{"compound": "amorphous In-Zn oxide (In:Zn = 1:1)", "system": "O atom (bonded to 3 In and 1 Zn; 3.00 Å from the defect) at an O vacancy (charge 0; the missing O was bonded to 3 In; nearest metals In at 2.0 Å, In at 2.3 Å, In at 2.6 Å, Zn at 3.2 Å and Zn at 3.3 Å)", "method": "HSE06 on r²SCAN geometries", "remark": "such values missed their lab check; a learned potential made the glass; it may ionize in a larger cell", "quadrupole coupling C_Q of ¹⁷O [MHz]": -2.90}
{"compound": "O_i defect in amorphous In-Ga-Zn oxide, cation ratio In:Ga:Zn = 1:2:1", "system": "at a site where it rests at charge 0 as a peroxide ion, with O bonded to In at 2.11 Å, Zn at 2.11 Å, and O bonded to Ga at 1.85 Å, In at 2.32 Å", "method": "DFT (r2SCAN)", "remark": "a learned potential made the glass; not checked against measurements, and a related check on crystals missed; one site in one model", "transition level above valence band (0/-2) [eV]": 0.53}
{"compound": "hexagonal La2O3", "space_group": "P-3m1", "system": "N-for-O substitution paired with a Zr-for-La substitution (N_O–Zr_La), charge +3, spin 1/2, on the O site with 4 La at a mean 2.39 Å, about C1 symmetry, nucleus: La with 7 O at 2.31 to 2.94 Å and 1 N at 2.70 Å, 2.7 Å from the atom with the most spin", "method": "DD-PBE0 on HSE06 geometries", "net spin on the atom (in its Voronoi cell) [electrons]": 0.021}
{"compound": "CTa", "space_group": "Fm-3m", "system": "vacancy-mediated migration of Ir, substitutional on the Ta site, paired with a Ta vacancy, chemical potentials limited by the elemental phases or spontaneous vacancy formation, competing compounds neglected", "method": "DFT (r2SCAN)", "remark": "this method missed its lab check; diffusion in real samples may be far faster", "activation energy of diffusion with equilibrium vacancies (Ta-rich) [eV]": 6.91, "activation energy of diffusion with equilibrium vacancies (C-rich) [eV]": 6.28}
{"compound": "amorphous In-Ga oxide (In:Ga = 1:2)", "system": "Ga atom (bonded to 4 O; to 6 O without the defect; 2.24 Å from the defect) at an O vacancy (charge +2; the missing O was bonded to 2 In and 1 Ga; nearest metals In at 2.1 Å, Ga at 2.2 Å, In at 2.5 Å, In at 2.9 Å and In at 3.1 Å)", "method": "HSE06 on r²SCAN geometries", "remark": "such values missed their lab check; a learned potential made the glass; includes a lasting rearrangement of the glass", "quadrupole coupling C_Q of ⁷¹Ga [MHz]": 17.8}
{"compound": "hydroxylated monoclinic HfO2(001) surface (7.6 bridging OH/nm²)", "system": "C atom (in C7H11HfN; bonded to 3 H and N; one of 2 alike) of the adsorbed product of the step O-H* + O-Hf(C5H5)(NMe2)2* → (O)2Hf(C5H5)(NMe2)* + HNMe2 (earlier: HfCp(NMe2)3 binds at O-H and loses NMe2 as HNMe2), at a coverage of 0.95/nm²", "method": "r²SCAN ΔSCF on r²SCAN+rVV10 geometries", "remark": "not checked against measurements; the product may have lower forms", "core-level C 1s binding-energy shift (relative to C bonded to 3 H and N in gaseous HfCp(NMe2)3) [eV]": -0.50, "initial-state part of the C 1s shift (relative to C bonded to 3 H and N in gaseous HfCp(NMe2)3) [eV]": 0.56, "final-state (screening) part of the C 1s shift (relative to C bonded to 3 H and N in gaseous HfCp(NMe2)3) [eV]": -1.06}
{"compound": "Mg substituting for Co at the coincidence interface of Si-terminated CoSi2(111) with N-terminated WC-type TaN(0001)", "system": "one solute atom per 0.86 nm², matched at 7:12 surface cells, rotated by 10.9°, TaN strained by -2.2% and -2.2%", "method": "DFT (PBEsol)", "remark": "the same calculation in r2SCAN missed its lab check; an idealized interface, with no sites tried inside the TaN; may depend strongly on the coverage; a lower structure may exist; the clean interface may be only metastable; the conductor would break within itself first; the fracture surfaces are metastable", "Rice-Wang change in the work of separation per solute atom (negative if embrittling) (solute on the TaN fracture surface) [eV]": -1.03}
{"compound": "cassiterite (O2Sn)", "system": "C-for-O substitution (C_O), spin-polarized, total moment 0 μB at charge state +4 and 1 μB at charge state +3, not the lowest-energy structure but a metastable one at charge state +3", "method": "DD-r²SCAN", "remark": "it has rearranged away from the named sites; one charge is never the lowest (negative U); the same atoms are lower as another defect; an unsure charge correction; such values missed their lab check", "relaxation energy (charge +4, from the geometry of charge +3) [eV]": 1.13, "Huang Rhys factor (charge +4, from the geometry of charge +3)": 37, "effective phonon energy (charge +4, along the +4/+3 configuration coordinate) [meV]": 26, "effective phonon energy (charge +3, along the +4/+3 configuration coordinate) [meV]": 24, "emission width at 0 K (hole capture at charge +3) [eV]": 0.50}
{"compound": "cubic diamond (C)", "system": "Al at a substitutional site paired with Mg at a substitutional site (Al_C–Mg_C), charge +1, spin 1, about C3v symmetry, nucleus: Mg with 6 C at 1.99 to 2.25 Å and 1 Al at 2.12 Å, part of the defect, 1.99 Å from the atom with the most spin", "method": "r²SCAN on HSE06 geometries", "quadrupole coupling eQVzz/h of ²⁵Mg [MHz]": -10.8, "net spin on the atom (in its Voronoi cell) [electrons]": 0.093}
{"compound": "SiCl4 adsorbed on Si-terminated C54-TiSi2(111) precovered with 5.9 I per nm²", "system": "1.36 nm² cell", "method": "optB88-vdW//rev-vdW-DF2", "remark": "the same calculation in rev-vdW-DF2 missed its lab check on clean surfaces; the layer has a lower arrangement that the search missed", "adsorption energy (negative if bound) [eV]": -0.55, "change in adsorption energy from the clean surface (positive if weaker) [eV]": -0.06}
{"compound": "amorphous indium gallium zinc oxide with an atomic ratio of In:Ga:Zn = 10:1:1", "system": "O atom (bonded to 3 In at 2.07 to 2.13 Å), quenched structure 7, no defects", "method": "DFT (r2SCAN)", "remark": "such values missed their lab check; a learned potential made the glass", "quadrupole coupling C_Q of ¹⁷O [MHz]": 3.22, "field-gradient asymmetry η": 0.20}
{"compound": "bare p(2x2) Ge(100) slab with buckled Ge–Ge dimers", "system": "band of the scissor of CH2 bonded to C and N (mixed with the antisymmetric deformation of CH3 bonded to N; antisymmetric deformation of CH3 bonded to C; 4 modes per cell) at the reacting site after the step Hf(NEtMe)4 → Hf(NEtMe)3* + NEtMe*, computational cell 1.3 nm² in area", "method": "rev-vdW-DF2", "remark": "the product may have lower forms", "harmonic wavenumber (intensity-weighted mean) [cm-1]": 1431}
{"compound": "H-covered Ru(0001) (θ = 1 ML, fcc sites)", "system": "Si atom (bonded to H and 2 Cl, and to 3 Ru of the surface) of intact adsorbed SiCl2, at a coverage of 0.99/nm²", "method": "r²SCAN ΔSCF on r²SCAN+rVV10 geometries", "remark": "not checked against measurements; a bond of the surface opens", "core-level Si 2p3/2 binding-energy shift (relative to Si bonded to 2 Cl in gaseous SiCl2, after adding the adsorbate-free surface's work function) [eV]": -3.30, "initial-state part of the Si 2p3/2 shift (relative to Si bonded to 2 Cl in gaseous SiCl2, after adding the adsorbate-free surface's work function) [eV]": 0.13, "final-state (screening) part of the Si 2p3/2 shift (relative to Si bonded to 2 Cl in gaseous SiCl2, after adding the adsorbate-free surface's work function) [eV]": -3.43}
{"compound": "S3SeZn4", "space_group": "P-43m", "system": "Al-for-Zn substitution (Al_Zn), chemically ordered alloy", "method": "hybrid DFT (HSE06)", "remark": "this method missed its lab check", "highest stable charge [e]": 1, "lowest stable charge [e]": 0.00}
{"compound": "the gas-phase insertion Ti(CH3)Cl3 + SiF2 → Ti(SiClF2)(CH3)Cl2", "method": "PW6B95-D3(BJ)//ωB97X-D3(BJ)", "remark": "the same calculation in ωB97M-V missed its lab check on transition metals' reaction enthalpies", "reaction enthalpy at 298 K [kJ/mol]": -43.5}
{"compound": "HfZrO4", "space_group": "Pc", "system": "Si on Hf's site, net spin 0 μB at charge 0 and 1 μB at charge -1, in a metastable form at charge 0", "method": "DD-r²SCAN", "mass-weighted displacement ΔQ between the charge states (0/-1) [amu^½ Å]": 5.23, "largest displacement of an atom between the charge states (0/-1) [Å]": 0.52}
{"compound": "In-Zn-O in the amorphous phase (In:Zn at. ratio 2:1)", "system": "O atom (bonded to 4 In; 3.43 Å from the defect) at an O vacancy (charge 0; the missing O was bonded to 4 In; nearest metals In at 1.7 Å, In at 2.4 Å, In at 2.5 Å, In at 2.8 Å and Zn at 3.7 Å)", "method": "LAK on r²SCAN geometries", "remark": "such values missed their lab check; a learned potential made the glass; includes a lasting rearrangement of the glass", "quadrupole coupling C_Q of ¹⁷O [MHz]": -2.67}
{"compound": "beta-N4Si3", "system": "Ge-for-Si substitution paired with a vacancy on the N sublattice (Ge_Si–V_N), ground-state configuration in each charge state", "method": "DFT (r2SCAN)", "remark": "its two charges lie on unlike sites or axes; not checked against measurements", "transition level above valence band (0/-1) [eV]": 2.41, "pressure coefficient of the transition level's height above the valence band (0/-1) [meV/GPa]": -2, "pressure coefficient of the transition level's depth below the conduction band (0/-1) [meV/GPa]": 17}
{"compound": "breaking of the Ge-O bond in a cluster model of GeO2, Ge(OGeH3)2(OH)-OGeH3, on reaction with HF in the aqueous phase", "system": "plus 3 explicit H2O, etchant conc. 1 M, proceeding associatively", "method": "r²SCAN-D4/SMD//B3LYP-D4", "remark": "this method missed its lab check; the change with temperature is unreliable", "log10 of the Eyring rate per bond in s⁻¹ (80 °C, 1 mol/L of etchant)": 6.1}
{"compound": "tetragonal O3SrTi", "system": "Ni-for-Ti substitution (Ni_Ti), charge -1, spin 1/2, about C1 symmetry, nucleus: Ti with 6 O at 1.84 to 2.04 Å, 3.88 Å from the atom with the most spin, mean of 2 alike", "method": "hybrid DFT (HSE06)", "remark": "some of the distortion may be the host's own", "net spin on the atom (in its Voronoi cell) [electrons]": 0.015, "net s spin on the atom (in its PAW sphere) [electrons]": 0.002, "net p spin on the atom (in its PAW sphere) [electrons]": 0.003, "net d spin on the atom (in its PAW sphere) [electrons]": 0.015}
{"compound": "tetragonal perovskite BaO3Ti", "system": "Sr-for-Ba substitution (Sr_Ba)", "method": "r²SCAN with HSE06 band edges", "remark": "the perfect host is probably unstable at 0 K; a further charge may be stable", "only stable charge [e]": 0.00}
{"compound": "Ca-substituted perovskite SrTiO3 (4 Ca on Sr sites per 8 formula units)", "system": "single quasirandom supercell, space group P1, (111) film with in-plane lattice fixed to that of SrRuO3", "method": "r²SCAN+rVV10", "remark": "not checked against measurements", "share of O in the valence band edge": 0.98, "share of Ti in the conduction band edge": 0.93}
{"compound": "amorphous indium gallium zinc oxide with an atomic ratio of In:Ga:Zn = 1:1:4", "system": "H atom (of a hydroxyl; nearest O at 0.965 and 2.49 Å; its O has Zn at 1.93 Å (which has 4 O), In at 2.22 Å (7 O)) at interstitial H (charge -1; as a hydroxyl; nearest metals Zn at 2.5 Å, In at 2.6 Å, Zn at 2.9 Å, In at 2.9 Å and Zn at 3.4 Å)", "method": "LAK on r²SCAN geometries", "remark": "such values missed their lab check, which had only other elements; a learned potential made the glass; metals trap two of the electrons, and in HSE06 such forms are almost never as stable as charge +1; includes a lasting rearrangement of the glass", "quadrupole coupling C_Q of ²H [MHz]": 0.306, "field-gradient asymmetry η": 0.07}
{"compound": "RhSi", "space_group": "Pnma", "system": "Na-for-Si substitution (Na_Si)", "method": "RPBE on r²SCAN geometries", "remark": "not checked against measurements", "solution energy (against bulk Na and bulk Si) [eV]": 3.28}